Calculated properties

With HSE06, we obtain for a Si dangling bond (backed by two Si and one Ge, a centre of the Pb family) with added S near the interface of SiO2 on Si0.75Ge0.25(001) strained to Si (0.9 Å into the Si0.75Ge0.25 from interface 1) (remark: one site in one model; a lower structure may be missing; this method missed its lab check) a defect transition level (0/-1) above EV of Si0.75Ge0.25 of 0.15 eV.